Simulation summary

(101) face of α-cristobalite (SiO<sub>2</sub>) bearing 4.9 single silanols (≡Si–OH) per square nanometre, reaction O-WCl5* + H2O → O-WCl4(OH)* + HCl (co-reactant's ligand exchange; following O-H* + WCl6 → O-WCl5* + HCl; the grafted W is bonded to one O of the surface), lateral cell size 1.63 nm² by r²SCAN+rVV10 -> zero-point correction to the barrier height measured from the adsorbed reactants -0.01 eV, vibrational zero-point contribution to the saddle-point energy relative to the reactants at infinite separation 0.10 eV, ZPE contribution to the adsorption energy of the intact reactant 0.11 eV, ZPE(separated products) − ZPE(separated reactants) -0.06 eV